{"formula": "trigonal Ti₂MoCN₂", "sg": "P3m1, #156", "xc": "DFT (PBEsol)", "lattice constant a [Å]": 2.998, "c [Å]": 7.433, "crystallographic density Dx [g/cm³]": 6.648, "average nearest-neighbor distance ⟨dNN⟩ [Å]": 2.102}